Computed values

MgCd2S2Te (#156) by PBEsol → cell volume per atom 27 Å³ per atom